| compound | symmetry | case | method | remark | result | experiment |
|---|---|---|---|---|---|---|
| tetragonal CuBaPS4 | I-4 | - | PBEsol+D3(BJ) | - | energy of formation -0.9 eV per atom | - |
| rhombohedral Pt2VS6 | R-3 | ↑↓↑↓ spin stacking of (0001) planes | mBEEF | - | largest spin moment on one atom 1.574 μB | - |
| orthorhombic Lu4AsTe3 | Cmmm | 0.5 GPa | HSE06 | - | density of states within about 0.2 eV of the Fermi level 0.314 states/eV per atom | - |
| tetragonal Pt4Sr2Si3 | I-4m2 | - | PET-OMat-S (machine-learned potential) | - | energy of formation -0.9 eV per atom | - |
| W2Si | P-31m | +2% biaxial strain in the (0001) plane, other dimensions held | PBEsol | - | computed band gap 0.0 eV | - |
| tetragonal Pd2SrGeP | I4mm | - | HSE06 | - | computed band gap 0.0 eV | - |
| hexagonal Al2GaLa2Sb | P-6m2 | - | HSE06 | doubtful: it includes the strain energy of another functional's geometry | energy of formation -0.8 eV per atom | - |
| rhombohedral YbLiSe2 | R-3m | same cell size and shape as LiYbS2 | PBEsol | - | elastic constant C13 56.76 GPa; elastic constant C33 125.8 GPa; elastic constant C44 49.80 GPa; Poisson's ratio (Hill average) 0.265; longitudinal speed of sound in a polycrystal 4.452 km/s; transverse speed of sound in a polycrystal 2.516 km/s | - |
| orthorhombic SnAuPt7 | Imm2 | - | WC | doubtful: it includes the strain energy of another functional's geometry | energy of formation -0.1 eV per atom | - |
| high-pressure clinoenstatite (magnesium metasilicate) | - | sheared by +3.6% between the [001] and [010] axes | TASK | doubtful | hole mass (harmonic mean over directions) 2.905 m_e | - |
| triclinic C8H6N2O2Te4 | P-1 | 8 GPa | rVV10 | - | volume 11 Å³ per atom | - |
| orthorhombic AuTlThSe3 | Cmcm | - | MACE-MPA-0 (machine-learned potential) | - | bulk modulus 27 GPa | - |
| chalcopyrite cadmium silicon diarsenide | - | - | PBEsol | - | energy of formation -0.1 eV per atom | formation enthalpy = -74.5 kJ/mol |
| tetragonal SnTlFe6 | P4/mmm | ferromagnetic | PBEsol | - | net moment 1.6 μB per atom | - |
| cubic plutonium selenide | Pm-3m | - | HSE06 | doubtful; without LO-TO splitting | top optical phonon 109 cm⁻¹ | - |
| orthorhombic NiTaGe | Imm2 | - | SevenNet-0 (machine-learned potential) | - | energy of formation -0.4 eV per atom | - |
| Sc3GaAl4N8 | Cm | -2% biaxial strain in the (010) plane | PBEsol | - | energy relative to the unstrained cell 8.143 meV/atom; mean in-plane stress, positive in tension -5.162 GPa | - |
| tetragonal Rh2NpGe2 | I4/mmm | +4.5% [001] uniaxial strain | PBEsol+SOC | - | density of states within about 0.2 eV of the Fermi level 1.473 states/eV per atom; largest spin moment on one atom 3.349 μB; largest orbital moment on one atom, in size 3.250 μB | - |
| monoclinic In4Al2SbPAs4 | Cm | - | MACE-MPA-0 (machine-learned potential) | without LO-TO splitting | top optical phonon 378 cm⁻¹ | - |
| triclinic MgLi2I4 | P-1 | - | HSE12 | - | computed band gap 3.7 eV | - |
| orthorhombic ZrLi2Cs2Se4 | C222 | - | SevenNet-0+D3(BJ) (machine-learned potential) | - | volume 30 Å³ per atom | - |
| rhombohedral COSe | R3m | (10-10) in-plane biaxial strain of +1.5% | rVV10 | without LO-TO splitting | top optical phonon 1913 cm⁻¹ | - |
| Mg6SnAl | P4/mmm | - | r2SCAN | - | density 2.841 g/cm³; mean distance to the nearest neighbour 3.074 Å; lattice constant a 4.406 Å; lattice constant c 8.775 Å; mean distance from the Sn site to its 12 nearest neighbours 3.145 Å | - |
| triclinic C17H13F3O5S | P-1 | - | HSE06+D3(BJ) | - | computed smallest direct gap 2.452 eV; hole mass (harmonic mean over directions) 1.978 m_e | - |